Computed values

F-terminated Si(100)-(2×1) (one F per dimer atom), Cl atom (in Cl3Hf; bonded to Hf; one of 3 alike) of reacted HfCl4 (split into Cl3FHf (with F from the slab, on F) and Cl (on Si)), adsorbed at a surface density of 0.85 × 10¹⁴ per cm² | r2SCAN ΔSCF on r2SCAN+rVV10 geometries (remark: its lab check passed, but had no case like this; other products may be lower) | core-level Cl 2p3/2 binding energy (from the vacuum level of the adsorbate-free surface, calibrated to one measured line) 204.83 eV
α-cristobalite SiO2(101) with OSiMe3 and OH coverages of 2.4 and 2.4 nm⁻², Cl atom (bonded to Si of the surface) of reacted BCl3 (split into CH3BCl2 (with CH3 from the slab, with no bond to the surface) and Cl (on Si)), adsorbed at a surface density of 0.61 × 10¹⁴ per cm² | PBEsol ΔSCF on r2SCAN+rVV10 geometries (remark: its lab check passed, but had no case like this; one of several forms of this termination; other products may be lower) | core-level Cl 2p3/2 binding energy (from the vacuum level of the adsorbate-free surface, calibrated to one measured line) 204.39 eV
pristine copper (111) substrate, Cl atom (in ClH2Si; bonded to Si) of the adsorbed product of the step SiH2Cl2 → SiH2Cl* + Cl*, adsorbed at a surface density of 1.14 × 10¹⁴ per cm² | PBEsol ΔSCF on r2SCAN+rVV10 geometries (remark: its lab check passed, but had no case like this; the product may have lower forms) | core-level Cl 2p3/2 binding energy (from the Fermi level, calibrated to one measured line) 198.85 eV
H/Si0.5Ge0.5(100)-(2×1) with two H per dimer, one on each atom, Cl atom (in ClH2Si; bonded to Si) of the adsorbed product of the step Si-H* + SiH2Cl2 → Si-SiH2Cl* + HCl, adsorbed at a surface density of 0.82 × 10¹⁴ per cm² | HSE06 ΔSCF on r2SCAN+rVV10 geometries (remark: its lab check passed, but had no case like this; one random arrangement of the alloy; the product may have lower forms) | core-level Cl 2p3/2 binding energy (from the vacuum level of the adsorbate-free surface, calibrated to one measured line) 204.23 eV
Ir(111) surface with a 1/4 ML (2×2) oxygen overlayer in fcc hollow sites, Cl atom (bonded to W, and to Ir of the surface; one of 2 alike) of intact adsorbed WCl5, adsorbed at a surface density of 0.98 × 10¹⁴ per cm² | r2SCAN ΔSCF on r2SCAN+rVV10 geometries (remark: its lab check passed, but had no case like this; a bond of the surface opens) | core-level Cl 2p3/2 binding energy (from the Fermi level, calibrated to one measured line) 198.23 eV
clean (10-10)-oriented AlN surface, Cl atom (bonded to Al, and to Al of the surface; one of 2 alike) of intact adsorbed AlCl3, adsorbed at a surface density of 1.08 × 10¹⁴ per cm² | HSE06 ΔSCF on r2SCAN+rVV10 geometries (remark: its lab check passed, but had no case like this; at best metastable, as a reacted form is lower) | core-level Cl 2p3/2 binding energy (from the vacuum level of the adsorbate-free surface, calibrated to one measured line) 204.23 eV
bare Pnma-NiSi(010) (shortest cell edge along b), Cl atom (in Cl4W; bonded to W, and to Ni of the surface; one of 2 alike) of reacted WCl6 (split into Cl4W (on Ni and Si) and 2 × Cl (on Si)), adsorbed at a surface density of 0.89 × 10¹⁴ per cm² | r2SCAN ΔSCF on r2SCAN+rVV10 geometries (remark: its lab check passed, but had no case like this; the thin slab distorts; the surface is metastable, as it has a lower form; other products may be lower) | core-level Cl 2p3/2 binding energy (from the Fermi level, calibrated to one measured line) 198.39 eV
Ru(0001) surface with a 1/4 ML p(2×2) oxygen adlayer in hcp hollow sites, Cl atom (bonded to In, and to Ru of the surface; one of 2 alike) of intact adsorbed InCl3, adsorbed at a surface density of 0.99 × 10¹⁴ per cm² | RPBE ΔSCF on r2SCAN+rVV10 geometries (remark: its lab check passed, but had no case like this; partly dissociated, with a bond stretched by over 18%; at best metastable, as a reacted form is lower) | core-level Cl 2p3/2 binding energy (from the Fermi level, calibrated to one measured line) 197.59 eV
(111) surface of TiN with a full oxygen overlayer where the next nitrogen layer would lie and hydrogen on every third oxygen atom, Cl atom (bonded to Al; accepting an H bond from O; one of 3 alike) of intact adsorbed AlCl3, adsorbed at a surface density of 1.08 × 10¹⁴ per cm² | PBEsol ΔSCF on r2SCAN+rVV10 geometries (remark: its lab check passed, but had no case like this; an idealized termination) | core-level Cl 2p3/2 binding energy (from the Fermi level, calibrated to one measured line) 199.59 eV
gaseous chlorosilane (SiH3Cl), Cl atom (bonded to Si), isolated, in vacuum | HSE06 ΔSCF on r2SCAN+rVV10 geometries | core-level Cl 2p3/2 binding energy (from the vacuum level, calibrated to one measured line) 206.23 eV | core-level Cl 2p3/2 binding-energy shift (relative to Cl bonded to H in gaseous HCl) -1.16 eV
bare amorphous InGaZnO4, Cl atom (bonded to Mo, and to Zn of the surface) of intact adsorbed MoO2Cl2, coverage 0.86 per nm² | HSE06 ΔSCF on r2SCAN+rVV10 geometries (remark: its lab check passed, but had no case like this; one small patch, and a learned potential made the glass; partly dissociated, with a bond stretched by over 18%; at best metastable, as a reacted form is lower) | core-level Cl 2p3/2 binding energy (from the vacuum level of the adsorbate-free surface, calibrated to one measured line) 205.47 eV
clean α-Al2O3(0001) surface, Cl atom (bonded to Ta, and to Al of the surface; one of 3 alike) of intact adsorbed TaCl5, adsorbed at a surface density of 0.73 × 10¹⁴ per cm² | r2SCAN ΔSCF on r2SCAN+rVV10 geometries (remark: its lab check passed, but had no case like this) | core-level Cl 2p3/2 binding energy (from the vacuum level of the adsorbate-free surface, calibrated to one measured line) 204.76 eV
hydroxylated monoclinic HfO2(001), with 7.6 bridging OH per nm², Cl atom (in Cl3Hf; bonded to Hf; one of 2 alike) of the adsorbed product of the step O-H* + HfCl4 → O-HfCl3* + HCl, coverage 0.95 per nm² | HSE06 ΔSCF on r2SCAN+rVV10 geometries (remark: its lab check passed, but had no case like this; the product may have lower forms) | core-level Cl 2p3/2 binding energy (from the vacuum level of the adsorbate-free surface, calibrated to one measured line) 203.37 eV
4H-SiC(0001), with one OH on each top Si atom, Cl atom (in ClMoO2; bonded to Mo) of the adsorbed product of the step O-H* + MoO2Cl2 → O-MoO2Cl* + HCl, coverage 1.02 per nm² | r2SCAN ΔSCF on r2SCAN+rVV10 geometries (remark: its lab check passed, but had no case like this; an idealized termination; the product may have lower forms) | core-level Cl 2p3/2 binding energy (from the vacuum level of the adsorbate-free surface, calibrated to one measured line) 203.33 eV
hydroxylated monoclinic ZrO2(-111) surface (4.5 bridging OH/nm²), Cl atom (bonded to O and Zr of the surface; accepting an H bond from O) of reacted Cl2 (split into Cl (on Zr) and ClHO (with OH from the slab, on Zr)), adsorbed at a surface density of 0.75 × 10¹⁴ per cm² | PBEsol ΔSCF on r2SCAN+rVV10 geometries (remark: its lab check passed, but had no case like this; other products may be lower; less sure, as electrons probably drifted into a level that the hole pulls down) | core-level Cl 2p3/2 binding energy (from the vacuum level of the adsorbate-free surface, calibrated to one measured line) 205.49 eV
clean β-Si3N4(0001) surface, Cl atom (bonded to Si, and to Si of the surface; Cl-Si 2.20 Å, Cl-surface Si 2.26 Å; one of 2 alike) of intact adsorbed SiCl4, adsorbed at a surface density of 0.67 × 10¹⁴ per cm² | HSE06 ΔSCF on r2SCAN+rVV10 geometries (remark: its lab check passed, but had no case like this; the surface is metastable, as it has a lower form; at best metastable, as a reacted form is lower) | core-level Cl 2p3/2 binding energy (from the vacuum level of the adsorbate-free surface, calibrated to one measured line) 206.62 eV
clean Si-Co-Si trilayer-terminated CoSi2(111), Cl atom (in ClHSi; bonded to Si) of reacted SiH2Cl2 (split into ClH2Si (on Co and Si) and Cl (on Co and Si)), adsorbed at a surface density of 0.91 × 10¹⁴ per cm² | r2SCAN ΔSCF on r2SCAN+rVV10 geometries (remark: its lab check passed, but had no case like this; other products may be lower) | core-level Cl 2p3/2 binding energy (from the Fermi level, calibrated to one measured line) 199.13 eV
pristine molybdenum (110) substrate, Cl atom (bonded to 3 Mo of the surface; one of 3 alike) of reacted Si(nPr)Cl3 (split into C3H7Si (on Mo) and 3 × Cl (on Mo)), adsorbed at a surface density of 0.89 × 10¹⁴ per cm² | RPBE ΔSCF on r2SCAN+rVV10 geometries (remark: its lab check passed, but had no case like this; other products may be lower) | core-level Cl 2p3/2 binding energy (from the Fermi level, calibrated to one measured line) 199.30 eV
clean (110)-oriented RuAl surface, Cl atom (bonded to Al and 2 Ru of the surface) of reacted TiCl4 (split into Cl3Ti (on Al and Ru) and Cl (on Al and Ru)), adsorbed at a surface density of 1.00 × 10¹⁴ per cm² | PBEsol ΔSCF on r2SCAN+rVV10 geometries (remark: its lab check passed, but had no case like this; other products may be lower) | core-level Cl 2p3/2 binding energy (from the Fermi level, calibrated to one measured line) 198.95 eV
clean (110)-oriented NiAl surface, Cl atom (bonded to Mo, and to Al of the surface; Cl-Mo 2.46 Å, Cl-surface Al 2.31 Å; one of 2 alike) of intact adsorbed MoOCl4, adsorbed at a surface density of 1.08 × 10¹⁴ per cm² | r2SCAN ΔSCF on r2SCAN+rVV10 geometries (remark: its lab check passed, but had no case like this; may be in another magnetic state; at best metastable, as a reacted form is lower) | core-level Cl 2p3/2 binding energy (from the Fermi level, calibrated to one measured line) 198.64 eV
bare Al(111), Cl atom (in Cl4Mo; bonded to Mo; one of 2 alike) of the adsorbed product of the step MoCl5 → MoCl4* + Cl*, coverage 0.91 per nm² | RPBE ΔSCF on r2SCAN+rVV10 geometries (remark: its lab check passed, but had no case like this; the product may have lower forms) | core-level Cl 2p3/2 binding energy (from the Fermi level, calibrated to one measured line) 198.11 eV
bare Rh(111), Cl atom (in Cl4Nb; bonded to Nb) of reacted NbCl5 (split into Cl4Nb (on Rh) and Cl (on Rh)), coverage 1.01 per nm² | r2SCAN ΔSCF on r2SCAN+rVV10 geometries (remark: its lab check passed, but had no case like this; other products may be lower) | core-level Cl 2p3/2 binding energy (from the Fermi level, calibrated to one measured line) 198.01 eV
pristine platinum (111) substrate, Cl atom (bonded to 3 Pt of the surface) of the adsorbed product of the step HfCl4 → HfCl3* + Cl*, adsorbed at a surface density of 0.94 × 10¹⁴ per cm² | r2SCAN ΔSCF on r2SCAN+rVV10 geometries (remark: its lab check passed, but had no case like this; the program warned about the relaxation's electronic state; the product may have lower forms) | core-level Cl 2p3/2 binding energy (from the Fermi level, calibrated to one measured line) 198.45 eV
(3OH + H2O)/GaN(0001) with one adsorbate on each top-layer Ga, Cl atom (in ClMoO2; bonded to Mo; accepting an H bond from O) of the adsorbed product of the step O-H* + MoO2Cl2 → O-MoO2Cl* + HCl, adsorbed at a surface density of 0.95 × 10¹⁴ per cm² | PBEsol ΔSCF on r2SCAN+rVV10 geometries (remark: its lab check passed, but had no case like this; the slab has an unscreened polarization field; the surface is metastable, as it has a lower form; the slab's own field lowers the top's lines by roughly 0.2 eV against the substrate's; the product may have lower forms) | core-level Cl 2p3/2 binding energy (from the vacuum level of the adsorbate-free surface, calibrated to one measured line) 203.08 eV